Computed values

| Formula | Space group | Theory | Result |
|---|---|---|---|
| Ti<sub>3</sub>Au<sub>2</sub>C<sub>2</sub> | R-3m, no. 166 | DFT-r2SCAN | net magnetic moment μ 0.00 Bohr magnetons per atom |
| Al<sub>3</sub>O<sub>3</sub>(BO<sub>3</sub>) | Pm, no. 6 | DFT-r2SCAN | volume 10.7 A^3/atom |